DFT results

formula  symmetry  system  functional  remark  result
ordered WS1.75Se0.25  P3m1  -3% axial strain along [11-20] at fixed cross-section  GFN1-xTB (tight binding)  doubtful: it relaxed to a cell whose proportions differ from the given one's by over 8%  computed band gap 1.35 eV
Cd2 Eu1 Sb2  P-3m1  at a pressure of 6 GPa  RPBE  doubtful  density of states within about 0.2 eV of the Fermi energy 0.035 states/eV per atom; spin polarisation of the electronic states near the Fermi level 71.67 %